First-principles data

[HSE06] beta-Si3N4 [No. 176], pair made of Mg incorporated on the Si sublattice and Hf incorporated on the Si sublattice, charge -1, spin 1/2, about Cs symmetry, nucleus: Si with 4 N at 1.69 to 1.72 Å, 1.69 Å from the atom with the most spin (remark: the isotropic part lacks core polarization): ²⁹Si A-tensor principal component of least magnitude = 27.5 MHz, ²⁹Si principal hyperfine coupling constant (intermediate in magnitude) = 27.9 MHz, largest-magnitude principal value of the ²⁹Si hyperfine tensor = 29.3 MHz
[r2SCAN with a full core hole] amorphous InGaZnO4 generated with a cooling rate of 3 K/ps, O atom (neighbours Ga at 1.85 Å (which has 4 O), In at 2.02 Å (5 O), In at 2.13 Å (5 O)), quenched, defect-free, sample ID 8, 1 eV broadening applied, energy calibrant: measured ZnO peak (remark: not checked against measurements; a learned potential made the glass): O K-edge XANES peak height (absolute cross section, peak 1 of 2) = 1.06 Mb, maximum cross-section σ_max of O K-edge absorption peak 2 of 2 = 0.93 Mb
[r²SCAN] In-Zn-O in the amorphous phase (In:Zn at. ratio 1:3), H atom (of a hydroxyl; nearest O at 1.015 and 1.53 Å; its O has Zn at 2.04 Å (which has 4 O), Zn at 2.14 Å (5 O), In at 2.21 Å (6 O)) at interstitial H (charge -1; as a hydroxyl; nearest metals Zn at 2.3 Å, Zn at 2.5 Å, Zn at 2.7 Å, In at 2.7 Å and In at 2.7 Å) (remark: such values missed their lab check, which had only other elements; a learned potential made the glass; it may ionize in a larger cell; metals trap two of the electrons, and in HSE06 such forms are almost never as stable as charge +1): C_Q(²H) = 0.161 MHz, asymmetry parameter of the nuclear quadrupole interaction = 0.04
[r2SCAN ΔSCF on r2SCAN+rVV10 geometries] clean GaN(10-10), surface Ga atom (bonded to 3 N, and to F of the adsorbate; 0.2 Å below the adsorbate-free surface's top heavy atom) beside reacted hexafluoroacetylacetone (enol) (split into C5HF6O2 (on Ga and N) and H (on N)), at a coverage of 1.01/nm² (remark: its lab check passed, but had no case like this; its calibration, in a metal, may not carry over; other products may be lower): E_B(Ga 2p3/2) (adsorbate-free surface E_vac = 0, calibrated to one experimental line) = 1122.96 eV